First-principles data

layered hexagonal BeO doped with 25 cat% Mg, held flat, unstressed, disorder represented by a single Be36Mg12O48 quasirandom cell / r2SCAN+rVV10 / volume per cation site 16.80 Å³ / c/a ratio 1.644
Sc,P-codoped polar orthorhombic HfO2 (Pca2₁) with 9.38% Sc and 9.38% P on the cation sites, zero stress, one Hf26Sc3P3O64 SQS supercell, best unconstrained minimum-energy path found for switching 32 f.u. / r2SCAN+rVV10 (remark: the saddle is unconfirmed) / volume per cation site (at the transition state) 33.58 Å³ / calculated band gap (at the transition state) 3.9 eV